Calculated properties

Calculations on Ba2Pd3Zn5 (Ibam, No. 72) with DFT-r2SCAN yield a heat of formation of -0.46 eV per atom. Calculations on Nb6RhPd (Pm-3, No. 200) with DFT-r2SCAN yield a plasma frequency of 2.72 eV, a r.m.s. Fermi speed of 2.41 ×10⁵ m/s and a ρ_0λ product of 18.2 ×10⁻¹⁶ Ω m². Calculations on YScSe2 (R-3m, No. 166) with DFT-r2SCAN yield a first-neighbor distance r(Sc–Se) of 2.75 Å and a first-neighbor distance r(Y–Se) of 2.87 Å. Calculations on K2GeS6O21 (P-3) with DFT-r2SCAN yield an electron effective mass in the ab plane of 2.3 m0 and a m_e*[001] of 6.5 m0. With r2SCAN+rVV10, we obtain for CsPrCdSe3 (Cmcm, No. 63) a heat of formation of -1.60 eV per atom. With DFT-r2SCAN, we obtain for Sr3Rh2O9 (R-3c, No. 167) an electron effective mass in the ab plane of 8.9 m0 and a m_e*[001] of 16 m0. With DFT-r2SCAN, we obtain for Sc4ON (Imma, No. 74) a heat of formation of -1.76 eV per atom. Calculations on Ag2CdSiTeSe3 (Cm) with r2SCAN+rVV10 yield a shear elastic modulus of 13.5 GPa, an E of 37.0 GPa, a Poisson's coefficient ν of 0.37, a mass density of 5.64 g/cm³, a bulk modulus (K) of 47.6 GPa and a universal anisotropic index of 0.72. With DFT-r2SCAN, we obtain for Sc2CuIn8 (P4/mmm) an electron occupation of the 5p subshell per indium atom of 2.1 and a normalized first moment of the occupied In 5p projected density of states about E_F of -3.62 eV. With DFT-r2SCAN, we obtain for Sr2BiScO6 (Fm-3m, No. 225) an energy separation ΔE to the next valence band of 0.00 eV. Calculations on TlV3O8 (P21/m, No. 11) with r2SCAN with spin–orbit coupling yield a valence-band spin-splitting energy of 0.00 meV, a coefficient α of the SOC-induced valence-band spin splitting of 0.00 eV Å, a CB spin splitting of 0.00 meV and a conduction-band spin-splitting constant α of 0.00 eV Å. With r2SCAN+rVV10, we obtain for C24H12F8I2N6O2 (P-1) an electron effective mass at 4° from the a axis of 1.7 m0 and an electron effective mass at 12° from the normal to the ab plane of 4.9 m0. Calculations on La6Si2ON (Fm-3m) with DFT-r2SCAN yield a volume-normalised absorption cross-section of a small spherical particle in water over 400–700 nm of 19 μm²/μm³ and a volume-normalised absorption cross-section of a small spherical particle in water over 700–1350 nm of 9.0 μm²/μm³. With r2SCAN+rVV10, we obtain for Ge3As2P (C2/m) a 11 component of the elastic stiffness tensor in Voigt notation of 41.9 GPa, a 12 component of the elastic stiffness tensor in Voigt notation of 31.4 GPa, a 13 component of the elastic stiffness tensor in Voigt notation of 17.7 GPa, a 22 component of the elastic stiffness tensor in Voigt notation of 144 GPa, a 23 component of the elastic stiffness tensor in Voigt notation of 13.8 GPa and a 33 component of the elastic stiffness tensor in Voigt notation of 100 GPa. With DFT-r2SCAN, we obtain for La3Ni2Zn (P21/c, No. 14) a calculated band gap E_g of 0.00 eV. With DFT-r2SCAN, we obtain for TiNi6Pd (P4/mmm, No. 123) an average Bader charge of Ti of 1.45 e, an average Bader charge of Ni of -0.18 e and an average Bader charge of Pd of -0.37 e. With r2SCAN+rVV10, we obtain for niobium oxydibromide (C2, No. 5) an average Bader charge of Nb of 2.14 e, an average Bader charge of O of -1.12 e and an average Bader charge of Br of -0.51 e. Calculations on CaCuO2 (Cmmm, No. 65) with DFT-r2SCAN yield a mean local plus induced spin moment per Cu atom of 0.68 Bohr magnetons. With r2SCAN+rVV10 shifted to the HSE06 gap, we obtain for Bi3SbSe6 (P21/m, No. 11) a RI (long-wavelength limit) of 3.86, a high-frequency relative permittivity of 14.9, a 589 nm refractive index of 5.06, an optical anisotropy Δn in the long-wavelength limit of 0.360, a birefringence at 589 nm of 0.985 and a direct optical absorption onset E_onset at 1 μm⁻¹ of 1.30 eV. With r2SCAN+U, we obtain for LiPb2NiO6 (P1, No. 1) an effective mass m_n* for electrons 8° away from [1−10] of 0.35 m0, an effective mass m_n* for electrons 13° away from [11−1] of 0.39 m0 and an effective mass m_n* for electrons 18° away from the c axis of 0.41 m0. With r2SCAN+U+rVV10, we obtain for HgV2Cl4 (C2/m) an electron band mass of 4.60 m0. Calculations on NaBeAsO4 (I-4, No. 82) with DFT-r2SCAN yield an average Bader charge of Na of 0.90 e, an average Bader charge of Be of 1.77 e, an average Bader charge of As of 2.88 e and an average Bader charge of O of -1.39 e. Calculations on Y2IrInC (P4/mmm) with DFT-r2SCAN yield an electric field gradient V_zz at C of -3.28 ×10²¹ V/m² and an EFG asymmetry (C) of 0.00. Calculations on ScRh4Ge2 (Pnma, No. 62) with DFT-r2SCAN yield a worst-axis ρ_0λ of 49.2 ×10⁻¹⁶ Ω m².